Relaxed structures from a DFT study of these cases:
- an S vacancy with added Cl near the interface of amorphous HfO2 on monolayer WS2
- an S vacancy near the interface of amorphous HfO2 on monolayer WS2

They can include metastable forms and reference structures, such as a clean host or a free molecule. Learned potentials proposed many of the starting structures, and made any amorphous part.

A periodic cell (ClH8Hf46O96S31W16, charge -4, net moment 1 μB), relaxed in r2SCAN+rVV10:
198
Lattice="12.6808 0 0 0 10.9819 0 0 0 19.6542" pbc="T T T"
S 4.516 1.527 1.333
S 10.936 1.489 1.368
S 2.94 4.265 1.428
S 6.175 4.266 1.373
S 1.388 6.986 1.422
S 7.717 6.975 1.39
S 10.901 6.969 1.422
S 1.443 1.422 1.546
S 7.637 1.423 1.513
S 9.358 4.196 1.473
S 12.49 4.204 1.476
S 4.532 7.041 1.477
S 2.961 9.793 1.507
S 9.321 9.774 1.457
S 12.505 9.756 1.454
S 6.145 9.829 1.555
W 4.596 3.336 2.861
W 9.399 0.646 3.01
W 12.401 0.598 3.046
W 10.916 3.202 3.043
W 1.421 3.309 3.033
W 7.689 3.336 2.981
W 2.962 6.069 3.011
W 6.151 6.071 2.987
W 9.289 6.086 2.987
W 12.495 6.083 3.003
W 7.737 8.747 2.996
W 1.375 8.769 3.017
W 10.912 8.808 2.977
W 3.154 0.61 3.1
W 5.869 0.672 3.124
W 4.545 8.838 3.055
S 3.063 4.186 4.55
S 6.111 4.206 4.537
S 10.88 6.979 4.539
S 9.309 9.723 4.505
S 1.406 1.451 4.58
S 7.679 1.483 4.564
S 9.298 4.233 4.559
S 12.496 4.238 4.575
S 1.395 6.953 4.6
S 4.565 6.976 4.571
S 7.72 6.955 4.581
S 2.936 9.689 4.622
S 6.187 9.708 4.599
S 12.482 9.696 4.556
S 10.85 1.462 4.725
Cl 4.564 1.198 5.304
H 8.972 10.105 6.632
H 11.504 7.432 6.682
H 8.905 3.359 7.135
O 2.489 2.09 7.348
H 6.269 5.442 7.314
O 11.909 10.67 7.348
O 12.18 7.497 7.379
O 9.136 10.69 7.388
Hf 10.682 1.176 7.462
O 11.994 2.584 7.479
O 6.66 6.281 7.598
O 1.545 4.738 7.676
O 3.627 6.566 7.686
O 5.3 3.829 7.841
O 4.288 9.743 7.883
O 8.864 2.826 7.952
O 1.889 9.735 8.026
Hf 3.083 0.493 8.324
Hf 3.555 4.666 8.27
O 5.133 1.06 8.368
Hf 0.999 2.834 8.42
O 10.986 4.968 8.404
Hf 12.636 9.261 8.431
O 7.529 8.923 8.535
Hf 0.071 5.81 8.581
Hf 6.568 2.562 8.675
Hf 3.235 8.171 8.674
Hf 5.955 10.171 8.88
O 1.284 7.461 9.133
O 7.472 0.637 9.278
O 1.021 1.074 9.347
Hf 7.164 6.99 9.294
O 10.379 0.723 9.427
Hf 9.079 10.029 9.407
O 9.08 6.396 9.461
O 10.687 8.815 9.46
O 7.431 4.394 9.612
Hf 9.566 4.362 9.629
O 5.267 8.034 9.629
O 2.964 3.182 9.658
O 0.587 4.245 9.981
O 3.66 5.539 10.181
O 3.15 0.146 10.345
O 0.428 9.661 10.407
O 12.141 6.52 10.473
O 5.937 2.507 10.56
O 11.093 3.171 10.617
O 3.035 8.265 10.818
O 5.781 10.522 10.825
O 8.414 8.501 10.896
O 8.531 2.622 11.029
Hf 10.177 7.326 10.974
Hf 1.153 0.488 11.227
O 6.477 6.195 11.155
Hf 0.851 7.888 11.221
Hf 10.281 1.527 11.311
Hf 4.59 6.923 11.34
O 8.844 10.889 11.345
O 10.211 5.31 11.421
Hf 7.081 1.033 11.46
Hf 2.882 4.008 11.47
Hf 6.812 4.128 11.595
Hf 12.151 4.66 11.67
Hf 4.014 10.145 11.879
O 1.463 5.464 12.011
O 1.761 2.28 12.135
O 12.013 0.734 12.211
O 11.607 8.225 12.172
O 4.84 4.237 12.301
O 5.215 8.568 12.527
O 2.064 10.223 12.54
Hf 8.225 9.261 12.8
O 9.252 7.361 13.036
O 4.531 0.569 13.097
O 6.832 2.405 13.076
O 8.174 4.642 13.07
O 1.486 7.878 13.088
O 3.721 6.53 13.175
O 7.121 10.853 13.235
O 9.777 1.674 13.31
O 12.281 3.572 13.403
O 9.923 9.802 13.55
O 2.741 4.024 13.716
O 12.164 6.142 13.711
Hf 1.755 6.067 14.045
Hf 11.024 7.922 14.114
Hf 11.146 0.348 14.163
Hf 1.296 2.583 14.179
O 5.999 5.929 14.201
Hf 8.505 2.981 14.333
Hf 8.032 6.257 14.432
Hf 5.001 7.724 14.378
O 7.162 8.281 14.433
Hf 1.587 9.437 14.437
Hf 5.881 0.853 14.513
Hf 4.609 4.457 14.476
O 12.227 9.575 14.571
O 1.687 0.529 14.699
O 3.534 9.073 14.896
O 4.747 2.478 15.134
Hf 11.538 4.761 15.226
O 9.975 6.142 15.179
O 12.407 1.748 15.367
O 0.917 4.554 15.373
O 1.317 7.524 15.433
O 10.164 3.246 15.485
O 7.78 4.503 15.536
O 3.418 5.834 15.5
O 7.502 1.757 15.593
O 5.678 10.261 15.732
O 10.164 0.507 15.829
O 9.916 8.669 15.902
O 2.223 2.584 16.134
O 5.219 7.755 16.386
O 11.96 6.517 16.484
O 7.836 6.887 16.501
O 5.268 4.487 16.581
Hf 7.061 8.833 16.685
O 1.617 9.659 16.686
Hf 1.255 0.708 16.752
Hf 3.894 9.504 16.915
Hf 11.188 2.062 17.081
Hf 4.198 2.459 17.111
O 8.065 10.489 17.121
O 11.798 4.06 17.191
Hf 10.145 7.089 17.17
O 3.317 0.52 17.298
Hf 1.198 3.972 17.35
Hf 0.803 7.72 17.316
O 12.046 0.102 17.412
Hf 7.193 5.029 17.379
Hf 10.228 10.162 17.405
Hf 3.789 5.988 17.485
Hf 7.695 1.492 17.593
O 3.032 7.901 17.815
O 5.751 1.586 17.893
O 1.609 5.913 17.862
O 0.514 2.188 18.027
O 3.227 4.002 18.036
O 11.564 8.461 17.955
O 7.856 3.384 18.106
O 9.715 1.209 18.193
O 9.137 5.63 18.247
O 5.639 9.311 18.196
O 8.888 8.491 18.265
O 5.653 6.035 18.498
H 9.463 4.975 18.886
H 5.814 9.802 19.02
H 8.773 8.386 19.221
H 5.756 6.541 19.319

A periodic cell (ClH8Hf46O96S31W16, charge -4, net moment 1 μB), relaxed in r2SCAN+rVV10:
198
Lattice="12.6808 0 0 0 10.9819 0 0 0 19.6542" pbc="T T T"
S 7.466 1.165 1.222
S 4.222 1.134 1.26
S 1.026 1.15 1.412
S 2.634 3.895 1.406
S 5.784 3.894 1.39
S 12.138 3.925 1.438
S 1.05 6.659 1.42
S 4.2 6.669 1.413
S 7.426 6.678 1.432
S 10.585 6.674 1.444
S 2.626 9.438 1.395
S 5.83 9.408 1.409
S 10.602 1.178 1.52
S 9.009 3.933 1.456
S 12.157 9.433 1.462
S 9.026 9.469 1.515
W 5.887 0.39 2.814
W 2.658 0.37 2.908
W 4.165 2.844 2.915
W 7.384 2.891 2.926
W 8.878 0.39 3.015
W 1.053 2.992 2.985
W 10.583 3.032 3.041
W 2.644 5.729 2.97
W 5.808 5.749 2.951
W 8.988 5.778 3.012
W 12.163 5.754 3.01
W 1.066 8.489 2.976
W 4.213 8.528 2.95
W 7.389 8.508 2.984
W 10.621 8.472 3.029
W 12.196 0.247 3.055
S 2.692 3.841 4.526
S 5.758 3.833 4.466
S 4.235 6.676 4.509
S 7.364 6.677 4.541
S 2.657 9.483 4.485
S 5.791 9.533 4.455
S 8.971 9.452 4.527
S 1.147 1.197 4.577
S 7.255 1.204 4.619
S 10.558 1.192 4.623
S 8.914 3.914 4.55
S 12.185 3.938 4.576
S 1.101 6.655 4.557
S 10.575 6.652 4.601
S 12.207 9.388 4.575
Cl 4.118 0.814 5.873
H 8.951 10.138 6.648
H 11.472 7.602 6.764
H 8.954 3.458 7.138
O 11.981 10.764 7.254
Hf 10.729 1.238 7.425
O 12.049 2.639 7.411
H 6.281 5.526 7.436
O 12.227 7.652 7.368
O 9.219 10.73 7.367
O 2.661 2.557 7.515
O 6.755 6.354 7.618
O 1.541 4.902 7.692
O 3.68 6.581 7.794
O 8.931 2.912 7.947
O 5.384 3.927 7.905
O 4.411 9.81 7.952
O 1.998 9.874 7.956
Hf 3.217 0.69 8.169
Hf 3.571 4.622 8.328
O 11.062 5.073 8.379
Hf 0.087 9.425 8.398
O 5.25 1.177 8.483
Hf 0.975 3.003 8.471
Hf 0.121 5.979 8.591
O 7.625 9.003 8.557
Hf 6.676 2.663 8.71
Hf 3.321 8.266 8.663
Hf 6.055 10.265 8.919
O 1.334 7.641 9.115
O 7.597 0.731 9.294
O 1.111 1.179 9.255
Hf 7.263 7.058 9.321
O 10.492 0.811 9.386
Hf 9.179 10.105 9.409
O 9.195 6.508 9.473
O 10.794 8.913 9.469
O 7.543 4.522 9.634
Hf 9.674 4.465 9.639
O 5.386 8.11 9.656
O 2.981 3.276 9.818
O 0.6 4.403 9.959
O 3.255 0.233 10.292
O 3.819 5.569 10.262
O 0.513 9.83 10.379
O 12.264 6.651 10.525
O 6.065 2.616 10.604
O 11.207 3.267 10.611
O 3.125 8.358 10.79
O 8.523 8.6 10.912
O 5.912 10.612 10.863
O 8.658 2.724 11.015
Hf 10.292 7.433 10.982
Hf 1.315 0.635 11.156
O 6.586 6.291 11.208
Hf 0.94 8.078 11.21
O 8.981 0.002 11.344
Hf 10.413 1.614 11.291
Hf 4.695 7.038 11.327
O 10.324 5.412 11.419
Hf 7.219 1.129 11.464
Hf 3.084 4.102 11.592
Hf 6.951 4.227 11.629
Hf 12.266 4.768 11.695
Hf 4.111 10.271 11.855
O 1.585 5.471 12.06
O 12.145 0.843 12.186
O 1.886 2.367 12.182
O 11.716 8.373 12.182
O 5.024 4.274 12.418
O 5.275 8.679 12.545
O 2.143 10.316 12.5
Hf 8.351 9.363 12.806
O 9.38 7.461 13.045
O 4.626 0.689 13.089
O 6.988 2.482 13.094
O 8.314 4.731 13.096
O 1.609 7.957 13.067
O 3.845 6.586 13.179
O 7.24 10.946 13.233
O 9.905 1.781 13.293
O 12.384 3.659 13.427
O 10.044 9.912 13.559
O 12.267 6.236 13.697
O 2.885 4.099 13.794
Hf 1.885 6.158 14.049
Hf 11.278 0.457 14.129
Hf 11.15 8.024 14.113
Hf 1.415 2.672 14.19
O 6.125 6.037 14.251
Hf 8.63 3.058 14.357
Hf 8.157 6.352 14.437
Hf 5.108 7.816 14.378
O 7.282 8.381 14.428
Hf 1.697 9.536 14.41
Hf 5.995 0.963 14.494
Hf 4.747 4.557 14.536
O 12.346 9.683 14.573
O 1.82 0.62 14.701
O 3.63 9.15 14.89
O 4.877 2.571 15.178
Hf 11.657 4.857 15.223
O 10.09 6.229 15.189
O 12.536 1.828 15.375
O 1.034 4.661 15.383
O 1.41 7.624 15.414
O 10.291 3.335 15.5
O 7.897 4.593 15.548
O 3.545 5.961 15.531
O 7.612 1.853 15.622
O 5.786 10.355 15.673
O 10.293 0.608 15.806
O 10.036 8.76 15.883
O 2.343 2.676 16.156
O 5.343 7.876 16.399
O 12.073 6.61 16.482
O 7.96 6.994 16.507
O 5.382 4.584 16.624
Hf 7.178 8.949 16.634
O 1.722 9.752 16.675
Hf 1.367 0.797 16.752
Hf 3.995 9.598 16.884
Hf 11.31 2.162 17.072
Hf 4.307 2.542 17.14
O 8.181 10.596 17.109
O 11.918 4.158 17.197
Hf 10.257 7.184 17.167
O 3.424 0.607 17.305
Hf 0.915 7.818 17.299
O 12.159 0.199 17.426
Hf 1.318 4.07 17.353
Hf 7.306 5.132 17.377
Hf 10.346 10.26 17.354
Hf 3.904 6.09 17.522
Hf 7.8 1.586 17.632
O 3.148 8.006 17.814
O 5.846 1.642 17.93
O 1.724 6.016 17.873
O 11.683 8.555 17.942
O 0.63 2.287 18.033
O 7.923 3.483 18.139
O 3.343 4.102 18.062
O 5.754 9.518 18.135
O 9.837 1.324 18.186
O 9.26 5.699 18.235
O 9.027 8.598 18.249
O 5.787 6.156 18.508
H 5.932 10.279 18.705
H 9.609 5.007 18.812
H 8.933 8.643 19.218
H 5.966 6.681 19.3

A periodic cell (ClH8Hf46O96S31W16, charge -3), relaxed in r2SCAN+rVV10:
198
Lattice="12.6808 0 0 0 10.9819 0 0 0 19.6542" pbc="T T T"
S 4.409 1.134 1.379
S 7.608 1.115 1.402
S 2.782 3.912 1.447
S 5.986 3.896 1.401
S 6.034 9.31 1.432
S 10.809 1.15 1.525
S 9.194 3.876 1.479
S 12.367 3.877 1.5
S 7.606 6.626 1.462
S 10.783 6.637 1.487
S 1.255 6.656 1.487
S 4.378 6.657 1.494
S 9.208 9.388 1.527
S 12.378 9.409 1.528
S 1.353 1.081 1.627
S 2.843 9.501 1.594
W 5.957 0.153 2.904
W 4.351 2.955 2.912
W 9.167 0.252 3.039
W 7.541 2.951 2.974
W 2.825 5.708 3.047
W 5.999 5.703 3.001
W 9.174 5.714 3.032
W 7.586 8.442 3.037
W 4.463 8.48 3.047
W 12.342 0.228 3.121
W 1.282 2.992 3.079
W 10.769 2.986 3.068
W 12.364 5.72 3.055
W 1.257 8.445 3.077
W 10.793 8.459 3.062
W 3.091 0.368 3.235
S 7.46 1.119 4.53
S 5.931 3.817 4.525
S 2.9 3.85 4.612
S 9.114 3.872 4.578
S 12.361 3.908 4.624
S 1.271 6.614 4.64
S 4.442 6.625 4.585
S 7.573 6.606 4.587
S 10.752 6.616 4.608
S 2.861 9.361 4.643
S 6.01 9.417 4.599
S 9.166 9.372 4.582
S 12.374 9.362 4.632
S 1.279 1.153 4.674
S 10.711 1.171 4.653
Cl 4.194 0.86 5.694
H 8.944 10.13 6.66
H 11.368 7.576 6.809
H 8.923 3.463 7.137
O 11.902 10.749 7.268
O 11.995 2.642 7.405
H 6.225 5.53 7.407
O 12.15 7.632 7.375
O 9.139 10.769 7.36
Hf 10.676 1.243 7.463
O 2.572 2.448 7.454
O 6.689 6.363 7.589
O 1.502 4.876 7.671
O 3.625 6.599 7.745
O 8.872 2.904 7.934
O 5.319 3.929 7.864
O 4.343 9.816 7.893
O 1.927 9.867 7.936
Hf 3.141 0.65 8.168
Hf 3.523 4.661 8.297
O 5.182 1.169 8.384
O 10.996 5.067 8.366
Hf 0.013 9.404 8.401
Hf 0.939 2.977 8.451
O 7.567 9.007 8.532
Hf 0.067 5.953 8.577
Hf 3.261 8.268 8.639
Hf 6.607 2.669 8.684
Hf 5.992 10.264 8.874
O 1.284 7.62 9.092
O 7.521 0.74 9.271
O 1.022 1.166 9.262
Hf 7.196 7.064 9.295
O 10.432 0.807 9.404
Hf 9.108 10.112 9.408
O 9.126 6.511 9.457
O 10.723 8.92 9.454
O 7.472 4.521 9.606
Hf 9.606 4.472 9.631
O 5.313 8.121 9.623
O 2.922 3.288 9.757
O 0.546 4.387 9.948
O 3.744 5.589 10.222
O 3.184 0.238 10.25
O 0.458 9.805 10.374
O 12.192 6.644 10.493
O 5.98 2.62 10.566
O 11.133 3.272 10.604
O 3.063 8.365 10.772
O 5.834 10.62 10.814
O 8.456 8.608 10.896
O 8.58 2.731 11.003
Hf 10.223 7.437 10.967
Hf 1.225 0.627 11.159
O 6.516 6.299 11.175
Hf 0.885 8.045 11.196
O 8.901 0.013 11.332
Hf 10.336 1.626 11.296
Hf 4.627 7.043 11.314
Hf 7.134 1.135 11.44
O 10.257 5.417 11.409
Hf 2.998 4.107 11.546
Hf 6.872 4.234 11.601
Hf 12.199 4.769 11.677
Hf 4.046 10.275 11.819
O 1.52 5.505 12.027
O 12.073 0.845 12.182
O 1.816 2.376 12.152
O 11.655 8.362 12.163
O 4.94 4.299 12.376
O 5.215 8.691 12.521
O 2.094 10.333 12.49
Hf 8.287 9.376 12.792
O 4.568 0.703 13.042
O 9.312 7.473 13.03
O 6.91 2.498 13.066
O 8.233 4.75 13.07
O 1.545 7.972 13.055
O 3.783 6.607 13.17
O 7.165 10.954 13.208
O 9.838 1.79 13.291
O 12.324 3.666 13.41
O 9.982 9.923 13.541
O 12.211 6.243 13.689
O 2.813 4.114 13.758
Hf 1.816 6.168 14.033
Hf 11.213 0.463 14.13
Hf 11.087 8.032 14.094
Hf 1.355 2.681 14.173
O 6.056 6.052 14.236
Hf 8.565 3.085 14.321
Hf 8.089 6.367 14.423
Hf 5.05 7.84 14.361
O 7.216 8.397 14.419
Hf 1.636 9.548 14.395
Hf 5.917 0.972 14.461
Hf 4.677 4.57 14.508
O 12.284 9.691 14.559
O 1.758 0.631 14.69
O 3.567 9.161 14.878
O 4.812 2.583 15.159
Hf 11.594 4.864 15.213
O 10.028 6.244 15.171
O 12.475 1.84 15.366
O 0.97 4.662 15.367
O 1.353 7.633 15.403
O 10.22 3.346 15.487
O 7.84 4.609 15.532
O 3.473 5.954 15.518
O 7.544 1.87 15.576
O 5.723 10.368 15.654
O 10.22 0.623 15.804
O 9.978 8.778 15.873
O 2.289 2.685 16.141
O 5.274 7.888 16.395
O 12.012 6.616 16.473
O 7.894 7.01 16.494
O 5.327 4.595 16.607
Hf 7.102 8.966 16.628
Hf 1.31 0.808 16.743
O 1.663 9.761 16.668
Hf 3.921 9.602 16.876
Hf 11.25 2.168 17.063
Hf 4.26 2.548 17.124
Hf 10.195 7.196 17.146
O 8.111 10.609 17.111
O 11.858 4.162 17.188
O 3.372 0.621 17.299
Hf 1.26 4.073 17.337
Hf 0.853 7.822 17.286
Hf 10.284 10.267 17.349
O 12.097 0.206 17.412
Hf 7.25 5.147 17.363
Hf 3.843 6.093 17.499
Hf 7.761 1.617 17.559
O 3.083 8.009 17.817
O 5.815 1.652 17.932
O 1.664 6.017 17.861
O 11.617 8.561 17.942
O 0.575 2.291 18.029
O 7.879 3.502 18.131
O 3.289 4.102 18.052
O 5.671 9.572 18.134
O 9.773 1.333 18.189
O 9.206 5.722 18.235
O 8.956 8.607 18.237
O 5.731 6.161 18.504
H 5.837 10.413 18.586
H 9.566 4.999 18.763
H 8.879 8.596 19.204
H 5.875 6.696 19.295

A periodic cell (ClH8Hf46O96S31W16, charge -3), relaxed in r2SCAN+rVV10:
198
Lattice="12.6808 0 0 0 10.9819 0 0 0 19.6542" pbc="T T T"
S 7.689 1.429 1.214
S 10.877 6.881 1.417
S 1.367 1.436 1.493
S 9.214 4.148 1.539
S 12.439 4.144 1.501
S 2.929 4.17 1.54
S 6.05 4.209 1.488
S 1.357 6.904 1.49
S 4.487 6.965 1.513
S 7.676 6.954 1.458
S 2.937 9.701 1.503
S 6.091 9.733 1.504
S 9.341 9.728 1.495
S 12.492 9.657 1.463
S 4.521 1.432 1.58
S 10.858 1.387 1.556
W 6.307 0.645 3.009
W 9.063 0.637 3.027
W 7.541 3.086 3.024
W 12.43 5.994 3.045
W 6.101 6.069 3.047
W 9.277 6.066 3.024
W 1.361 8.737 3.046
W 10.941 8.681 3.004
W 7.694 8.782 3.013
W 2.87 0.518 3.096
W 12.513 0.472 3.066
W 1.335 3.247 3.1
W 10.852 3.248 3.071
W 4.503 3.302 3.098
W 2.936 6.012 3.082
W 4.493 8.78 3.072
S 9.323 9.693 4.507
S 10.804 1.367 4.598
S 6.114 4.243 4.627
S 9.178 4.169 4.552
S 12.412 4.183 4.636
S 1.342 6.912 4.621
S 10.849 6.905 4.611
S 4.532 6.954 4.631
S 7.697 6.982 4.586
S 12.466 9.616 4.59
S 2.918 9.655 4.641
S 6.122 9.739 4.589
S 1.311 1.429 4.671
S 2.929 4.199 4.669
Cl 4.454 1.455 4.794
S 7.655 1.474 4.822
H 8.973 10.093 6.625
H 11.457 7.432 6.743
H 8.93 3.376 7.129
O 2.489 2.052 7.303
H 6.275 5.434 7.346
O 11.915 10.676 7.32
O 12.016 2.572 7.422
O 12.183 7.509 7.385
O 9.156 10.69 7.368
Hf 10.681 1.179 7.453
O 6.669 6.287 7.583
O 1.566 4.743 7.656
O 3.626 6.592 7.672
O 5.308 3.844 7.825
O 8.897 2.837 7.942
O 4.289 9.77 7.863
O 1.896 9.758 8.025
O 5.149 1.073 8.296
Hf 3.574 4.695 8.275
Hf 3.085 0.507 8.357
Hf 1.011 2.84 8.385
O 11.008 4.975 8.383
Hf 12.639 9.278 8.43
O 7.541 8.936 8.517
Hf 0.09 5.817 8.58
Hf 6.585 2.572 8.658
Hf 3.243 8.193 8.671
Hf 5.967 10.184 8.862
O 1.295 7.481 9.12
O 7.481 0.648 9.258
O 1.038 1.095 9.341
Hf 7.18 6.999 9.283
O 10.399 0.74 9.402
O 9.1 6.413 9.442
O 10.701 8.834 9.45
Hf 9.087 10.038 9.396
O 2.976 3.188 9.629
O 7.447 4.41 9.592
Hf 9.584 4.378 9.614
O 5.28 8.052 9.608
O 0.595 4.248 9.956
O 3.682 5.548 10.175
O 3.166 0.178 10.364
O 0.44 9.681 10.399
O 5.947 2.518 10.54
O 12.159 6.529 10.466
O 11.104 3.182 10.6
O 3.05 8.282 10.807
O 5.784 10.543 10.804
O 8.427 8.514 10.88
O 8.538 2.635 11.012
Hf 10.191 7.337 10.966
O 6.491 6.208 11.14
Hf 1.162 0.506 11.227
Hf 0.863 7.906 11.212
Hf 10.288 1.544 11.303
Hf 4.607 6.947 11.33
O 8.857 10.906 11.325
Hf 7.09 1.046 11.449
O 10.226 5.321 11.406
Hf 2.906 4.009 11.46
Hf 6.832 4.141 11.584
Hf 12.169 4.667 11.655
Hf 4.033 10.168 11.893
O 1.485 5.464 11.993
O 1.776 2.297 12.124
O 12.022 0.751 12.2
O 11.621 8.242 12.159
O 4.861 4.241 12.294
O 5.238 8.585 12.515
O 2.076 10.239 12.533
Hf 8.24 9.274 12.787
O 9.268 7.375 13.021
O 4.555 0.598 13.094
O 6.852 2.414 13.071
O 8.186 4.651 13.065
O 1.504 7.891 13.073
O 3.742 6.545 13.165
O 7.137 10.866 13.223
O 9.788 1.691 13.299
O 12.297 3.586 13.391
O 9.938 9.818 13.537
O 2.762 4.037 13.703
O 12.18 6.158 13.691
Hf 1.776 6.08 14.027
Hf 11.159 0.364 14.149
Hf 11.04 7.938 14.103
Hf 1.314 2.6 14.168
O 6.015 5.944 14.198
Hf 8.514 2.986 14.346
Hf 8.05 6.269 14.418
Hf 5.023 7.74 14.369
O 7.18 8.298 14.422
Hf 1.601 9.452 14.424
Hf 5.913 0.879 14.511
Hf 4.626 4.471 14.467
O 12.242 9.59 14.562
O 1.707 0.548 14.689
O 3.555 9.095 14.874
O 4.772 2.5 15.135
Hf 11.553 4.783 15.206
O 9.988 6.162 15.168
O 12.427 1.765 15.356
O 0.932 4.575 15.355
O 1.346 7.538 15.417
O 10.184 3.265 15.473
O 7.797 4.523 15.531
O 3.432 5.843 15.495
O 7.512 1.778 15.624
O 5.699 10.281 15.719
O 10.178 0.53 15.816
O 9.922 8.693 15.894
O 2.244 2.608 16.126
O 5.238 7.773 16.379
O 11.973 6.552 16.453
O 7.856 6.912 16.496
O 5.28 4.509 16.588
Hf 1.273 0.73 16.738
Hf 7.086 8.865 16.661
O 1.636 9.679 16.669
Hf 3.909 9.524 16.89
Hf 11.206 2.088 17.061
Hf 4.214 2.49 17.109
O 8.077 10.522 17.135
O 11.814 4.091 17.178
Hf 10.158 7.112 17.161
O 3.334 0.54 17.296
Hf 1.213 3.999 17.329
Hf 0.816 7.742 17.292
O 12.067 0.124 17.403
Hf 7.208 5.059 17.365
Hf 10.244 10.188 17.385
Hf 3.807 6.011 17.477
Hf 7.701 1.515 17.658
O 3.053 7.925 17.811
O 5.747 1.624 17.937
O 1.618 5.94 17.862
O 11.582 8.48 17.949
O 0.53 2.217 18.018
O 3.235 4.028 18.049
O 7.874 3.42 18.11
O 9.754 1.238 18.197
O 5.656 9.334 18.173
O 9.146 5.66 18.256
O 8.915 8.519 18.262
O 5.673 6.05 18.512
H 9.479 4.981 18.861
H 5.852 9.9 18.936
H 8.821 8.479 19.225
H 5.809 6.623 19.279
